Calculated properties

Task: estimate the TASK result for a slab cut parallel to the (001) plane of Mn-Al compound Mn₄Al₃ (≈10-Å-thick layer, film plane {100} in the underlying cubic frame, outermost Al exchanged for Ga).
Answer: magnetic moment per atom 1.8 Bohr magnetons per atom

Task: estimate the GGA-PBEsol result for Eu₂PBr (R3̄m).
Answer: magnetic moment per atom 3.5 Bohr magnetons per atom

Task: estimate the HISS result for the Fe-Ag-Pt-Ni compound Fe₅AgPt₃Ni (Pmm2).
Answer: magnetic moment per atom 1.8 Bohr magnetons per atom

Q: What does GGA-PBEsol give for B19 TiAu(100) (13.8 Å thin film)?
A: The magnetic moment per atom is 0.3 Bohr magnetons per atom.

Task: estimate the GGA-PBEsol result for a slab cut parallel to the (100) plane of yttrium manganese palladium silicide YMnPdSi₂ (thickness: approx. 8 Å).
Answer: magnetic moment per atom 0.6 Bohr magnetons per atom

Task: estimate the DFT-LDA result for a (010)-oriented surface of Co-Fe compound CoFe (Cmme) (5.9 Å thin film).
Answer: magnetic moment per atom 2.2 Bohr magnetons per atom

Task: estimate the GGA-PBEsol result for a (111)-oriented surface of Y-Fe-Ga compound Y₂FeGa₆ (Fm3̄m) (19.8 Å thin film).
Answer: magnetic moment per atom 0.2 Bohr magnetons per atom

Q: What does OFR2 give for MnCoPt₆Pd₂Ni₂ (Pm)?
A: The magnetic moment per atom is 0.8 Bohr magnetons per atom.

Task: estimate the GGA-PBEsol result for the (010) surface of Fe2PtNi4 (Cm) (3.9 Å film).
Answer: magnetic moment per atom 1.3 Bohr magnetons per atom

Q: What does r²SCAN give for a (110)-oriented surface of Ni-Zn compound Ni₄Zn (I4/m) (11.7 Å thin film)?
A: The magnetic moment per atom is 0.4 Bohr magnetons per atom.

Q: What does r²SCAN+D3(BJ) give for an ultrathin sheet of copper vanadium fluoride CuV₂F₁₂ (P1̄) (1L)?
A: The magnetic moment per atom is 0.1 Bohr magnetons per atom.

Task: estimate the r²SCAN result for the strontium copper manganese selenide SrCuMnSe₃ (Cmcm).
Answer: magnetic moment per atom 0.7 Bohr magnetons per atom

Task: estimate the GGA-PBEsol result for the (100) surface of Mn2Fe (C2/m) (13.0 Å film) (remark: doubtful).
Answer: magnetic moment per atom 0.1 Bohr magnetons per atom

Task: estimate the BEEF-vdW result for Hf3VS4Se4 (Pm).
Answer: magnetic moment per atom 0.1 Bohr magnetons per atom

Task: estimate the GGA-PBEsol result for the titanium chromium copper telluride TiCr₃CuTe₈ (R3m).
Answer: magnetic moment per atom 0.6 Bohr magnetons per atom

Q: What does r²SCAN+rVV10 give for a (112̄0)-oriented surface of Ru-Rh-Ni compound Ru₄Rh₃Ni (P6̄m2) (5.4 Å thin film)?
A: The magnetic moment per atom is 0.5 Bohr magnetons per atom.

Task: estimate the mBEEF result for the Co-Ni-Al compound Co₂NiAl (I4̄m2).
Answer: magnetic moment per atom 0.8 Bohr magnetons per atom

Task: estimate the r²SCAN result for the Mn-Co-Ga compound Mn₆Co₅Ga (Cmmm).
Answer: magnetic moment per atom 2.3 Bohr magnetons per atom

Q: What does r²SCAN give for the zirconium manganese germanide ZrMn₆Ge₆ (P6/mmm)?
A: The magnetic moment per atom is 1.0 Bohr magnetons per atom.

Task: estimate the GGA-PBEsol result for the Ru-Co-Ni compound RuCoNi₂ (P6̄m2).
Answer: magnetic moment per atom 0.7 Bohr magnetons per atom

Task: estimate the r²SCAN result for oP10-chromium tetraboride(001) (7.1 Å thin film).
Answer: magnetic moment per atom 0.2 Bohr magnetons per atom

Task: estimate the HISS result for the (001) surface of TlFeBr4 (Pnna) (10.1 Å film) (remark: not the ground state).
Answer: magnetic moment per atom 0.8 Bohr magnetons per atom

Task: estimate the HISS result for CrAsTe (P213).
Answer: magnetic moment per atom 1.0 Bohr magnetons per atom

Q: What does GGA-PBEsol give for the V-Cr-Al compound VCr₄Al (P4/mmm)?
A: The magnetic moment per atom is 0.2 Bohr magnetons per atom.

Task: estimate the r²SCAN result for a slab cut parallel to the (001) plane of calcium chromium oxide CaCrO₃ (thickness: approx. 8 Å) (remark: not the ground state).
Answer: magnetic moment per atom 0.4 Bohr magnetons per atom

Q: What does GGA-PBEsol give for a (110)-oriented surface of Mg-Ti-Au compound Mg₂TiAu₃ (P4/mmm) (8.9 Å thin film)?
A: The magnetic moment per atom is 0.1 Bohr magnetons per atom.

Q: What does HSE give for the Fe-Co-Zn compound FeCoZn (I4mm)?
A: The magnetic moment per atom is 1.7 Bohr magnetons per atom.

Task: estimate the r²SCAN result for a (110)-oriented surface of Mn-Co-Ga compound MnCo₃Ga₄ (P4/mmm) (9.9 Å thin film).
Answer: magnetic moment per atom 0.7 Bohr magnetons per atom

Task: estimate the r²SCAN result for a (100)-oriented surface of lithium iron chloride LiFeCl₄ (I4̄) (5.6 Å thin film).
Answer: magnetic moment per atom 0.8 Bohr magnetons per atom

Q: What does GGA-PBEsol give for a slab cut parallel to the (100) plane of copper nickel oxide CuNiO₂ (roughly 7 angstroms thick, using the ordered phase's crystallographic axes, outermost copper atoms replaced by silver)?
A: The magnetic moment per atom is 0.1 Bohr magnetons per atom.

Task: estimate the BEEF-vdW result for a (110)-oriented surface of Pt-Ni compound Pt₄Ni (I4/m) (8.6 Å thin film).
Answer: magnetic moment per atom 0.3 Bohr magnetons per atom

Task: estimate the vdW-DF2 result for the Mn-Fe-Pt-Ni compound MnFe₂Pt₂Ni (P4/mmm) (remark: not the ground state).
Answer: magnetic moment per atom 1.8 Bohr magnetons per atom